Simulation summary

- Sc2Ni2Ge (space group C2/c): DFT-r2SCAN electrons per atom (filled shells, Ge 4p) 3.4, band centre from the Fermi level (filled shells, Ge 4p) -3.53 eV
- Ba2Ag3AuGa4 (space group P-4m2): DFT-r2SCAN electrons per atom (filled shells, Ga 4s) 1.5, band centre from the Fermi level (filled shells, Ga 4s) -5.99 eV, electrons per atom (filled shells, Ga 4p) 2.5, band centre from the Fermi level (filled shells, Ga 4p) -2.35 eV
- La2AlSn (space group P21/m): DFT-r2SCAN electrons per atom (filled shells, La 5d) 2.1, band centre from the Fermi level (filled shells, La 5d) -1.45 eV, electrons per atom (filled shells, La 4f) 0.1, band centre from the Fermi level (filled shells, La 4f) -1.19 eV, electrons per atom (filled shells, Al 3p) 2.2, band centre from the Fermi level (filled shells, Al 3p) -1.58 eV
- ZrPtSn (space group P63mc): DFT-r2SCAN electrons per atom (filled shells, Sn 5p) 3.0, band centre from the Fermi level (filled shells, Sn 5p) -3.77 eV
- BaCa2Au (space group Immm): DFT-r2SCAN electrons per atom (filled shells, Ba 5p) 6.0, band centre from the Fermi level (filled shells, Ba 5p) -14.40 eV, electrons per atom (filled shells, Au 5d) 9.9, band centre from the Fermi level (filled shells, Au 5d) -4.64 eV
- C8H6Cd2I4N4 (space group P21/c): r2SCAN+rVV10 electrons per atom (filled shells, Cd 4d) 10, band centre from the valence band top (filled shells, Cd 4d) -7.44 eV, electrons per atom (filled shells, C 2p) 2.5, band centre from the valence band top (filled shells, C 2p) -5.74 eV, electrons per atom (filled shells, N 2p) 3.1, band centre from the valence band top (filled shells, N 2p) -4.68 eV
- ScPuBr5 (space group P21/m): r2SCAN+rVV10 electrons per atom (filled shells, Sc 3d) 1.6, electrons per atom (filled shells, Pu 6d) 1.7, electrons per atom (filled shells, Pu 5f) 5.6, band centre from the valence band top (filled shells, Pu 5f) -0.70 eV, electrons per atom (filled shells, Br 4p) 5.3, band centre from the valence band top (filled shells, Br 4p) -4.53 eV
- BaNiCuAl5 (space group Imm2): DFT-r2SCAN electrons per atom (filled shells, Ba 5p) 5.9, band centre from the Fermi level (filled shells, Ba 5p) -13.24 eV, electrons per atom (filled shells, Ni 3d) 8.9, band centre from the Fermi level (filled shells, Ni 3d) -2.33 eV, electrons per atom (filled shells, Cu 3d) 9.7, band centre from the Fermi level (filled shells, Cu 3d) -4.06 eV
- KBe2H5 (space group C2): DFT-r2SCAN electrons per atom (filled shells, K 3p) 6.0, band centre from the valence band top (filled shells, K 3p) -12.09 eV, electrons per atom (filled shells, H 1s) 1.1, band centre from the valence band top (filled shells, H 1s) -2.37 eV
- Sc4NiRh2Au (space group R-3m): DFT-r2SCAN electrons per atom (filled shells, Sc 3d) 1.8, band centre from the Fermi level (filled shells, Sc 3d) -2.44 eV, electrons per atom (filled shells, Ni 3d) 8.9, band centre from the Fermi level (filled shells, Ni 3d) -1.99 eV, electrons per atom (filled shells, Rh 4d) 8.5, band centre from the Fermi level (filled shells, Rh 4d) -2.76 eV
- Hf4Pd7Ga6 (space group Im-3m): DFT-r2SCAN electrons per atom (filled shells, Ga 4p) 2.3, band centre from the Fermi level (filled shells, Ga 4p) -3.41 eV
- Hf3AuN (space group Cmcm): DFT-r2SCAN electrons per atom (filled shells, Hf 5d) 2.9, band centre from the Fermi level (filled shells, Hf 5d) -2.63 eV, electrons per atom (filled shells, Au 5d) 9.4, band centre from the Fermi level (filled shells, Au 5d) -5.68 eV, electrons per atom (filled shells, N 2p) 4.1, band centre from the Fermi level (filled shells, N 2p) -5.40 eV
- TlPO2F2 (space group Cmcm): r2SCAN+rVV10 electrons per atom (filled shells, O 2p) 4.9, band centre from the valence band top (filled shells, O 2p) -2.27 eV, electrons per atom (filled shells, F 2p) 5.5, band centre from the valence band top (filled shells, F 2p) -5.59 eV
- BaMgHF3 (space group Cmcm): DFT-r2SCAN electrons per atom (filled shells, Ba 5p) 5.9, band centre from the valence band top (filled shells, Ba 5p) -10.84 eV, electrons per atom (filled shells, H 1s) 1.7, band centre from the valence band top (filled shells, H 1s) -1.06 eV, electrons per atom (filled shells, F 2p) 5.8, band centre from the valence band top (filled shells, F 2p) -3.58 eV
- MgV2O2F6 (space group C2): r2SCAN+U electrons per atom (filled shells, V 3d) 2.9, band centre from the valence band top (filled shells, V 3d) -3.46 eV, electrons per atom (filled shells, O 2p) 4.6, band centre from the valence band top (filled shells, O 2p) -3.63 eV, electrons per atom (filled shells, F 2p) 5.7, band centre from the valence band top (filled shells, F 2p) -4.41 eV
- V5WAl2 (space group P-4m2): DFT-r2SCAN electrons per atom (filled shells, V 3d) 4.0, band centre from the Fermi level (filled shells, V 3d) -1.44 eV, electrons per atom (filled shells, W 5d) 5.2, band centre from the Fermi level (filled shells, W 5d) -2.24 eV, electrons per atom (filled shells, Al 3p) 2.6, band centre from the Fermi level (filled shells, Al 3p) -2.72 eV
- Sr2Ir3ZnGa4 (space group P-4m2): DFT-r2SCAN electrons per atom (filled shells, Ir 5d) 8.3, band centre from the Fermi level (filled shells, Ir 5d) -2.45 eV, electrons per atom (filled shells, Zn 3d) 9.9, band centre from the Fermi level (filled shells, Zn 3d) -7.71 eV, electrons per atom (filled shells, Ga 4s) 1.3, band centre from the Fermi level (filled shells, Ga 4s) -6.86 eV
- BaNiRhSn2 (space group I-4m2): DFT-r2SCAN electrons per atom (filled shells, Sn 5s) 1.6, band centre from the Fermi level (filled shells, Sn 5s) -7.62 eV, electrons per atom (filled shells, Sn 5p) 3.0, band centre from the Fermi level (filled shells, Sn 5p) -2.70 eV
- Ba2Ga3Si (space group P-6m2): DFT-r2SCAN electrons per atom (filled shells, Si 3p) 3.3, band centre from the Fermi level (filled shells, Si 3p) -2.80 eV
- Ca2Ni3IrGa4 (space group P-4m2): DFT-r2SCAN electrons per atom (filled shells, Ga 4p) 2.5, band centre from the Fermi level (filled shells, Ga 4p) -3.03 eV
- Cs4Zn2PbGe (space group Amm2): DFT-r2SCAN electrons per atom (filled shells, Cs 5p) 6.0, band centre from the valence band top (filled shells, Cs 5p) -10.36 eV, electrons per atom (filled shells, Zn 3d) 10, band centre from the valence band top (filled shells, Zn 3d) -7.10 eV, electrons per atom (filled shells, Pb 6s) 1.8, band centre from the valence band top (filled shells, Pb 6s) -7.99 eV
- Li2GeVO5 (space group P4/nmm): r2SCAN+U electrons per atom (filled shells, Ge 4s) 0.5, band centre from the valence band top (filled shells, Ge 4s) -8.37 eV, electrons per atom (filled shells, Ge 4p) 1.0, band centre from the valence band top (filled shells, Ge 4p) -5.51 eV, electrons per atom (filled shells, V 3d) 3.0, band centre from the valence band top (filled shells, V 3d) -3.53 eV
- TlCeNbO5 (space group C2/c): DFT-r2SCAN electrons per atom (filled shells, Tl 6s) 1.9, band centre from the valence band top (filled shells, Tl 6s) -2.34 eV, electrons per atom (filled shells, Tl 6p) 0.5, band centre from the valence band top (filled shells, Tl 6p) -2.30 eV, electrons per atom (filled shells, Ce 5d) 1.4, band centre from the valence band top (filled shells, Ce 5d) -2.77 eV
- Mg7TiH16 (space group Fm-3m): DFT-r2SCAN electrons per atom (filled shells, Ti 3d) 3.1, band centre from the Fermi level (filled shells, Ti 3d) -2.29 eV, electrons per atom (filled shells, H 1s) 1.6, band centre from the Fermi level (filled shells, H 1s) -5.39 eV
- Nb14InSn (space group Cmmm): DFT-r2SCAN electrons per atom (filled shells, Sn 5s) 1.2, band centre from the Fermi level (filled shells, Sn 5s) -8.44 eV, electrons per atom (filled shells, Sn 5p) 2.8, band centre from the Fermi level (filled shells, Sn 5p) -3.30 eV
- BaSiAs2 (space group I-42d): r2SCAN+rVV10 electrons per atom (filled shells, Ba 5p) 6.0, band centre from the valence band top (filled shells, Ba 5p) -13.91 eV, electrons per atom (filled shells, Si 3p) 2.5, electrons per atom (filled shells, As 4s) 1.7, band centre from the valence band top (filled shells, As 4s) -10.78 eV, electrons per atom (filled shells, As 4p) 4.1
- Ca2Mg3Au2 (space group C2/m): DFT-r2SCAN electrons per atom (filled shells, Au 5d) 9.8, band centre from the Fermi level (filled shells, Au 5d) -5.00 eV
- K2Li2ThTe4 (space group C2/m): r2SCAN+rVV10 electrons per atom (filled shells, K 3p) 6.0, band centre from the valence band top (filled shells, K 3p) -13.63 eV, electrons per atom (filled shells, Th 6d) 2.4, electrons per atom (filled shells, Th 5f) 0.6, band centre from the valence band top (filled shells, Th 5f) -0.75 eV, electrons per atom (filled shells, Te 5s) 1.7
- RbNa2Sn2Cl7 (space group Imm2): r2SCAN+rVV10 electrons per atom (filled shells, Rb 4p) 6.0, band centre from the valence band top (filled shells, Rb 4p) -10.99 eV, electrons per atom (filled shells, Sn 5s) 1.9, band centre from the valence band top (filled shells, Sn 5s) -5.26 eV, electrons per atom (filled shells, Sn 5p) 1.5, electrons per atom (filled shells, Cl 3p) 5.6
- Ti3Ru4Al (space group Pmmm): DFT-r2SCAN electrons per atom (filled shells, Ti 3d) 2.7, band centre from the Fermi level (filled shells, Ti 3d) -2.38 eV, electrons per atom (filled shells, Ru 4d) 7.4, band centre from the Fermi level (filled shells, Ru 4d) -2.49 eV, electrons per atom (filled shells, Al 3p) 2.2, band centre from the Fermi level (filled shells, Al 3p) -3.34 eV
- Zr2NiPt (space group P21/m): DFT-r2SCAN electrons per atom (filled shells, Zr 4d) 3.0, band centre from the Fermi level (filled shells, Zr 4d) -2.50 eV, electrons per atom (filled shells, Ni 3d) 8.8, band centre from the Fermi level (filled shells, Ni 3d) -2.16 eV, electrons per atom (filled shells, Pt 5d) 8.8, band centre from the Fermi level (filled shells, Pt 5d) -4.39 eV
- K4Au2IBr (space group P2/m): r2SCAN+rVV10 electrons per atom (filled shells, Br 4p) 5.8, band centre from the valence band top (filled shells, Br 4p) -1.61 eV